1. SrO2 (space group C2/c), under +1.5% shear between [010] and [001]: GLLB-SC (remark: doubtful: the differences between the cells may be largely numerical noise or rounding) hole eff. mass (directional harmonic avg.) 2.324 m_e